First-principles data

Q: What does DFT-r2SCAN give for the Va_La (q = 0) defect in antiperovskite InLa₃N (40-atom cell)?
A: The density of states within about 0.4 eV of the Fermi level is 0.528 states/eV per atom.

Q: What does vdW-DF-cx give for MgOSc₃ (Pm3̄m)?
A: The density of states within about 0.4 eV of the Fermi level is 0.729 states/eV per atom.

Task: estimate the MS0 result for HfIn₄Mg₃ (C2/m).
Answer: density of states within about 0.4 eV of the Fermi level 0.455 states/eV per atom

Task: estimate the DFT-HSE06 result for the La_Sc (q = 0) defect (next to 12 Al, 3 La and 1 Sc) in Al₈LaSc₃ (P3m1) (36-atom cell).
Answer: density of states within about 0.4 eV of the Fermi level 0.446 states/eV per atom

Task: estimate the r²SCAN+SOC result for the W_Hf (q = 0) defect (site 2 of 3) in C₄Hf₃Si₂W₃ (P3m1) (48-atom cell) (remark: doubtful: the cells may differ in a second way, such as a distortion that only some of them made, so their differences needn't come from the stated change).
Answer: density of states within about 0.4 eV of the Fermi level 0.359 states/eV per atom

Task: estimate the DFT-PBEsol result for the Va_S (q = 0) defect in gersdorffite (AsNiS) (P2₁3) (24-atom cell).
Answer: density of states within about 0.4 eV of the Fermi level 0.476 states/eV per atom

Task: estimate the DFT-PBEsol result for the Cr_Mn defect in CoFeMnV (F4̄3m) (1 in 8) (remark: doubtful).
Answer: density of states within about 0.4 eV of the Fermi level 0.766 states/eV per atom, spin polarisation near the Fermi level -4.02 %, net spin moment of the cell 38.49 μB and largest spin moment on one atom 2.201 μB

Q: What does vdW-DF2 give for FePtSc₂ (Fm3̄m)?
A: The density of states within about 0.4 eV of the Fermi level is 0.599 states/eV per atom.

Q: What does DFT-PBEsol give for the Fᵢ (q = 0) defect in AlBaO₆Ti₂ (Cm) (30-atom cell)?
A: The density of states within about 0.4 eV of the Fermi level is 0.321 states/eV per atom, the spin polarisation near the Fermi level is 48.67 %, the net spin moment of the cell is 1.993 μB and the largest spin moment on one atom is 0.399 μB.

Q: What does r²SCAN+SOC give for Mg substituting for Si in Ta2Si (I4/mcm) (25% Mg)?
A: The density of states within about 0.4 eV of the Fermi level is 0.553 states/eV per atom.

Task: estimate the LAK result for the Va_Sr (q = 0) defect in Pb₆SrY (Fm3̄m) (32-atom cell).
Answer: density of states within about 0.4 eV of the Fermi level 0.456 states/eV per atom

Q: What does DFT-r2SCAN give for CoFeNi₈ (P4/m)?
A: The density of states within about 0.4 eV of the Fermi level is 1.024 states/eV per atom, the spin polarisation near the Fermi level is -69.70 %, the shear modulus (Hill average) is 99.26 GPa, the Young's modulus (Hill average) is 258.1 GPa, the largest spin moment on one atom is 3.111 μB and the energy of mixing from CoNi4 and FeNi4 in the I4/m structure is -1.698 meV/atom.

Task: estimate the DFT-r2SCAN result for the Va_S (q = 0) defect in cattierite (CoS₂) (24-atom cell).
Answer: density of states within about 0.4 eV of the Fermi level 0.300 states/eV per atom, spin polarisation near the Fermi level 98.75 %, net spin moment of the cell 8 μB and largest spin moment on one atom 1.298 μB

Task: estimate the HSE12s result for RuSe₂Zr₆ (P6̄2m).
Answer: density of states within about 0.4 eV of the Fermi level 0.589 states/eV per atom, shear modulus (Hill average) 67.46 GPa, Young's modulus (Hill average) 172.8 GPa, elastic constant C11 209.9 GPa, elastic constant C12 80.43 GPa and elastic constant C13 101.6 GPa

Task: estimate the DFT-PBEsol result for the Va_Si (q = 0) defect (site 1 of 2) in NpSi₃ (P4/mmm) (32-atom cell).
Answer: density of states within about 0.4 eV of the Fermi level 1.242 states/eV per atom, net spin moment of the cell 0.000 μB and largest spin moment on one atom 2.437 μB

Q: What does revTPSS give for CoMn₂Ni (P4/mmm)?
A: The density of states within about 0.4 eV of the Fermi level is 0.586 states/eV per atom, the spin polarisation near the Fermi level is 48.93 % and the largest spin moment on one atom is 3.362 μB.

Q: What does DFT-PBEsol give for the Ge_C defect in CV₂ (P3̄m1) (1 in 9)?
A: The density of states within about 0.4 eV of the Fermi level is 0.698 states/eV per atom.

Q: What does DFT-PBEsol give for the Pt_Ni defect (next to 2 In, 6 Ni and 3 Sb) in In₂Ni₆SbSn (P6̄m2) (1 in 24)?
A: The density of states within about 0.4 eV of the Fermi level is 0.617 states/eV per atom.

Q: What does LAK give for the Pt_Fe defect in Fe₂PSiY (I4mm) (1 in 10)?
A: The density of states within about 0.4 eV of the Fermi level is 0.458 states/eV per atom.

Q: What does DFT-r2SCAN give for the Va_Si (q = 0) defect in CoSiZr₂ (Pmc2₁) (32-atom cell)?
A: The density of states within about 0.4 eV of the Fermi level is 0.867 states/eV per atom.

Q: What does DFT-PBEsol give for Al₂Mo₅ (R3̄m)?
A: The density of states within about 0.4 eV of the Fermi level is 0.829 states/eV per atom.

Q: What does HSE12 give for Ta4V4Fe3Co (P4/nbm) (remark: doubtful: the cell isn't fully relaxed)?
A: The density of states within about 0.4 eV of the Fermi level is 0.597 states/eV per atom and the energy of mixing from TaVCo and TaVFe in the P4/nbm structure is 2.510 meV/atom.

Q: What does r²SCAN+SOC give for La5In3 (I4/mcm)?
A: The density of states within about 0.4 eV of the Fermi level is 1.013 states/eV per atom.

Task: estimate the DFT-PBEsol result for the Ge_Sn defect in Ag₃Se₃Sn (R3̄) (1 in 4).
Answer: density of states within about 0.4 eV of the Fermi level 0.308 states/eV per atom